First-principles data

monoclinic C10H16BrCuN4S2 (space group C2/c) | r2SCAN+rVV10 | volume 10.8 Å³ per atom
orthorhombic YIr2B2 (space group Fddd) | DFT-r2SCAN | mean Bader charge (Y) 1.87 e | mean Bader charge (Ir) -1.01 e | mean Bader charge (B) 0.08 e
Ti5MnIr6 (space group P2/m) | DFT-r2SCAN | formation energy -0.89 eV per atom
tetragonal LaAgAl6 (space group P4/mmm) | DFT-r2SCAN (remark: metallic, and in good metals electrons carry most of the heat) | electronic thermal conductivity by Wiedemann Franz at 300 K 28 W/(m K) | bulk over shear modulus 2.02 | longitudinal sound speed 5.56 km/s | transverse sound speed 3.04 km/s | mean sound speed 3.39 km/s | Debye temperature 369 K | minimum lattice thermal conductivity 0.87 W/(m K)